Formula & Symmetry & Method & Compression modulus [GPa] \\
\hline
Ni$_{3}$Co$_{3}$Mn$_{2}$ & Pmm2 & PET-OMat-S (machine-learned potential) & 125 \\